face-centered cubic Co | DFT-r2SCAN | magnetic moment: 1.86 μB/atom; vs measured: saturation moment per atom = 1.8 μB (fcc)
Heusler Co$_{2}$FeGe, (110) surface plane, 6.0 Å film | DFT (LDA) | magnetic moment: 1.18 μB/atom
CrPd3Co2O6 (space group C2/m) | DFT-PBEsol | magnetic moment: 0.25 μB/atom
MgNiO$_{2}$ (space group R-3m) | DFT-PBE | magnetic moment: 0.50 μB/atom
RuFe, slab cut parallel to the (110) plane, about 8 Å thick | DFT-PBE | magnetic moment: 1.47 μB/atom
FeCo$_{3}$Si$_{4}$ (space group R3) | DFT-PBEsol | magnetic moment: 0.11 μB/atom
CrGeTe$_{2}$ (space group Pnnm), (100) surface plane, 13.6 Å film | DFT-PBE | magnetic moment: 1.00 μB/atom
Fe$_{2}$AsCl (space group P4mm), two-dimensional crystal, 2 layers | rev-vdW-DF2 | magnetic moment: 1.16 μB/atom
VF$_{4}$ (space group P2$_{1}$/c), two-dimensional crystal, 1 layer | DFT (LDA) | magnetic moment: 0.20 μB/atom
VOCl (space group Pmmn), two-dimensional crystal, 2 layers | DFT-r2SCAN | magnetic moment: 0.67 μB/atom
CaMgNi$_{4}$O$_{8}$ (space group I-4) | DFT-r2SCAN | magnetic moment: 0.29 μB/atom
double perovskite Sr₂CoReO₆(100) surface, 11.2 Å film | DFT-PBE (remark: not the ground state) | magnetic moment: 0.20 μB/atom
Fe3Pt3Sb2As (space group P-6) | DFT-PBE | magnetic moment: 0.89 μB/atom
Co3Ag3Cu3In2Pd (space group P3m1) | DFT-PBEsol | magnetic moment: 0.38 μB/atom
CoFe, slab cut parallel to the (001) plane, about 8 Å thick ({110} on the underlying cubic axes), with Mn for the outermost Fe | DFT-PBEsol (remark: doubtful) | magnetic moment: 2.19 μB/atom
tetragonal rutile VO$_{2}$, (100) surface plane, 9.2 Å film | vdW-DF-cx | magnetic moment: 0.33 μB/atom
L10 FePd, (110) surface plane, 9.4 Å film | DFT-PBEsol | magnetic moment: 1.69 μB/atom
NiFe (space group P-6m2), (11-20) surface plane, 6.2 Å film | DFT-PBEsol | magnetic moment: 1.73 μB/atom
CrTaO$_{4}$ (space group I4$_{1}$md), (110) surface plane, 4.7 Å film | DFT-PBE | magnetic moment: 0.50 μB/atom
VCoCu (space group I4mm), (100) surface plane, 4.5 Å film | DFT (LDA) | magnetic moment: 0.22 μB/atom
BeCo (space group Pm-3m) | WC | magnetic moment: 0.15 μB/atom
MnTiS$_{2}$Br$_{2}$ (space group Pmm2) | rev-vdW-DF2 | magnetic moment: 0.67 μB/atom
marcasite FeTe2 (space group Pnnm), (001) surface, 7.7 Å film | DFT-HSE06 | magnetic moment: 0.33 μB/atom
α-Ti$_{3}$O$_{5}$ | DFT-r2SCAN | magnetic moment: 0.25 μB/atom
Co$_{2}$B (space group I4/mcm), (101) surface plane, 4.8 Å film | DFT-PBE | magnetic moment: 0.74 μB/atom
Fe$_{2}$CoPt$_{3}$Ni$_{2}$ (space group Fmm2) | DFT-PBE | magnetic moment: 1.20 μB/atom
CePdBi (space group F-43m) | DFT-PBE | magnetic moment: 0.33 μB/atom
VMoO$_{5}$ (space group P4/n), two-dimensional crystal, 1 layer | r2SCAN+rVV10 | magnetic moment: 0.14 μB/atom
MgCdCr$_{4}$Se$_{8}$ (space group F-43m) | r2SCAN0 | magnetic moment: 0.86 μB/atom
CoPt (space group R-3m), (11-20) surface plane, 5.3 Å film | DFT-PBEsol | magnetic moment: 1.15 μB/atom
CoCu (space group P6$_{3}$/mmc), (10-10) surface plane, 8.5 Å film | DFT-PBEsol | magnetic moment: 0.83 μB/atom
Zn2AlCr3S8 (space group R-3m) | r2SCAN+rVV10 | magnetic moment: 0.64 μB/atom